Calculated properties

crystal & space group & method & remark & alloy formation enthalpy from the Cm parent compounds HfTiSnS$_6$ and HfTiSnSe$_6$ [meV atom⁻¹] \\
\hline
HfTiSnSe$_2$S$_4$ & Cm & GAM & doubtful: it includes the strain energy of another functional's geometry & -25.24 \\